At the PET-OMat-S (machine-learned potential) level, Na4ZnAsP (R3m) shows a ΔH<sub>f</sub> of -0.42 eV per atom. At the r2SCAN+D3(BJ) level, chalcostibite copper antimony disulphide (Pnma) shows a ΔH<sub>f</sub> of -0.38 eV per atom. When it is measured, the formation enthalpy is -119 kJ/mol, or -0.308 eV/atom (298 K, EMF). According to SOGGA, NaCa2BiO (P4/mmm) has a ΔH<sub>f</sub> of -1.56 eV per atom. At the DFT (r2SCAN) level, Cu<sub>2</sub>ZnPd intermetallic (Fm-3m) shows a ΔH<sub>f</sub> of -0.18 eV per atom. At the SCAN level, CaAgMgSi<sub>2</sub> (calcium silver magnesium silicide) (I-4m2) (remark: doubtful: it includes the strain energy of another functional's geometry) shows a ΔH<sub>f</sub> of -0.36 eV per atom. At the AM05 level, lanthanum orthoantimonate (I4<sub>1</sub>/a) (remark: doubtful: it includes the strain energy of another functional's geometry) shows a ΔH<sub>f</sub> of -2.19 eV per atom. At the DFT-PBEsol level, ZrPdCu (I4mm) shows a ΔH<sub>f</sub> of -0.51 eV per atom. According to hybrid DFT (HSE06), KGaTe<sub>2</sub> (potassium gallium telluride) (I-42d) has a ΔH<sub>f</sub> of -0.79 eV per atom. According to TM, CaAu<sub>2</sub>Ga<sub>3</sub> intermetallic (P6/mmm) has a ΔH<sub>f</sub> of -0.42 eV per atom. At the r2SCAN+D3(BJ) level, LiBa<sub>4</sub>AuC<sub>2</sub>O<sub>10</sub> (I-42m) (remark: doubtful: it includes the strain energy of another functional's geometry) shows a ΔH<sub>f</sub> of -2.33 eV per atom. At the DFT-PBEsol level, WNi<sub>2</sub> intermetallic (Cmcm) shows a ΔH<sub>f</sub> of -0.11 eV per atom. At the DFT (LDA) level, Zn4S2SeTe (P4mm) (remark: doubtful: it includes the strain energy of another functional's geometry) shows a ΔH<sub>f</sub> of -0.42 eV per atom. According to DFT (r2SCAN), Y<sub>2</sub>OsAgC (yttrium osmium silver carbide) (P4/mmm) has a ΔH<sub>f</sub> of -0.47 eV per atom. At the PBEsol+D3(BJ) level, cubic CsO<sub>4</sub>Cl (F-43m) shows a ΔH<sub>f</sub> of -0.85 eV per atom. In experiments on CsO4Cl (Pnma), the formation enthalpy is -443.1 kJ/mol (298 K). At the PET-OMAD-S (machine-learned potential) level, YIn<sub>6</sub>GaN<sub>8</sub> (yttrium indium gallium nitride) (P3m1) shows a ΔH<sub>f</sub> of -0.25 eV per atom. At the DFT-PBEsol level, W<sub>2</sub>Nb<sub>3</sub>C<sub>5</sub> (tungsten niobium carbide) (P-6m2) shows a ΔH<sub>f</sub> of -0.22 eV per atom. According to optB88-vdW, Pd2Zn3 (P-3m1) has a ΔH<sub>f</sub> of -0.38 eV per atom. According to DFT-PBEsol, BaCu<sub>3</sub>In intermetallic (I4mm) has a ΔH<sub>f</sub> of -0.01 eV per atom. At the DFT-PBEsol level, Mg<sub>4</sub>ZnS<sub>2</sub>SeTe<sub>2</sub> (Cm) shows a ΔH<sub>f</sub> of -0.99 eV per atom. At the DFT (r2SCAN) level, LuNbAl4 (F-43m) shows a ΔH<sub>f</sub> of -0.46 eV per atom. According to optB86b-vdW, SrTa2S4O2 (C2) has a ΔH<sub>f</sub> of -1.96 eV per atom. At the DFT-PBEsol level, HfRu2Ga (P4/mmm) shows a ΔH<sub>f</sub> of -0.59 eV per atom. At the hybrid DFT (HSE06) level, BaAuGa3 (I4mm) shows a ΔH<sub>f</sub> of -0.55 eV per atom. According to PET-MAD-S 1.6+D3(BJ) (machine-learned potential), Na<sub>2</sub>Be<sub>2</sub>AsP (C2/m) has a ΔH<sub>f</sub> of -0.56 eV per atom. At the hybrid DFT (HSE06) level, Sn2SiGeSe6 (R3) (remark: doubtful: it includes the strain energy of another functional's geometry) shows a ΔH<sub>f</sub> of -0.17 eV per atom. At the N12 level, chalcopyrite AuInTe<sub>2</sub> shows a ΔH<sub>f</sub> of -0.18 eV per atom. At the DFT-PBEsol level, InBPAs (Pmm2) shows a ΔH<sub>f</sub> of 0.13 eV per atom. At the hybrid DFT (HSE06) level, ZrTaSi<sub>2</sub> (zirconium tantalum silicide) (Pmc2<sub>1</sub>) shows a ΔH<sub>f</sub> of -0.74 eV per atom. According to rMS-RPBEl, MgCuPdAu (Pmmm) has a ΔH<sub>f</sub> of -0.48 eV per atom. At the hybrid DFT (HSE06) level, YFe2Ga2C (P4/mmm) shows a ΔH<sub>f</sub> of 0.03 eV per atom. At the DFT (LDA) level, GaAl2As2Sb (I-4m2) shows a ΔH<sub>f</sub> of -0.28 eV per atom. At the MS-B86bl level, Ni<sub>3</sub>FeAl<sub>4</sub> intermetallic (P4/mmm) shows a ΔH<sub>f</sub> of -0.61 eV per atom.